First-principles data

alpha-Al2O3 (R-3c), interstitial Co, charge 0, spin 1/2, about C1 symmetry, nucleus: Co with 4 O at 1.91 to 2.24 Å and 1 Al at 2.07 Å, part of the defect and with the most spin by PBEsol on HSE06 geometries (remark: not checked against measurements; this charge is never the stable one) → ⁵⁹Co nuclear quadrupole coupling constant -128 MHz